{"compound": "Si vacancy with 2 N in place of 2 C beside it near the interface of SiO2 on the polar faces of 4H-SiC", "system": "at a depth of 3.2 Å in 4H-SiC, measured from interface 1 between its Si face (0001) and SiO2", "method": "HSE06", "remark": "one site in one model; this method missed its lab check", "isotropic C-13 hyperfine coupling of the atom with the largest spin density, charge state -1 [MHz]": 107.1}